Task: estimate the r2SCAN+rVV10 result for a freestanding HfO2 thin film with (111) orientation and 5 cation layers derived from the R3 bulk structure (indexed on a 5.1 × 5.1 × 5.1 Å cell, with 1 × (F⁻ added on the positive face and O replaced by F on the negative face) per 44 Å² cell) (remark: not checked against measurements).
Answer: energy of the crystal that it was cut from relative to the bulk monoclinic (P21/c) phase 189.1 meV per cation

Q: What does r2SCAN on r2SCAN+rVV10 geometries give for a freestanding (011)-oriented Hf0.5Zr0.5O2 thin film 8 cation layers thick, cut from the ferroelectric orthorhombic Pca2_1 phase (polar axis c, Hf and Zr in alternate planes, 1×2 cell, with 1 × (F⁻ added on the positive face and O replaced by F on the negative face) per 75 Å² cell) (remark: not checked against measurements)?
A: The energy of the crystal that it was cut from relative to the bulk monoclinic (P21/c) phase is 54.6 meV per cation and the vacuum level at the polarization's positive face minus that at its negative face is -0.22 eV.

Q: What does PBEsol on r2SCAN+rVV10 geometries give for a free-standing (101) film of 3 cation layers cut from tetragonal (P42/nmc) ZrO2 (indexed on a 3.6 × 3.6 × 5.2 Å cell, in-plane lattice relaxed, with areas as cut, bare) (remark: not checked against measurements)?
A: The energy of the crystal that it was cut from relative to the bulk monoclinic (P21/c) phase is 78.7 meV per cation.